DFT results

## GaAu2Y (space group #166)
r²SCAN results
absorption cross section per unit volume of a small sphere in water from 400 to 700 nm: 28 μm²/μm³
absorption cross section per unit volume of a small sphere in water from 700 to 1350 nm: 3.0 μm²/μm³

## Ni2BaSb2 (space group #11)
r²SCAN results
absorption cross section per unit volume of a small sphere in water from 400 to 700 nm: 19 μm²/μm³
absorption cross section per unit volume of a small sphere in water from 700 to 1350 nm: 10 μm²/μm³

## ScY2B6 (space group #55)
r²SCAN results
absorption cross section per unit volume of a small sphere in water from 400 to 700 nm: 15 μm²/μm³
absorption cross section per unit volume of a small sphere in water from 700 to 1350 nm: 7.3 μm²/μm³

## SrAuZn (space group C2/m)
r²SCAN results
absorption cross section per unit volume of a small sphere in water from 400 to 700 nm: 22 μm²/μm³
absorption cross section per unit volume of a small sphere in water from 700 to 1350 nm: 7.4 μm²/μm³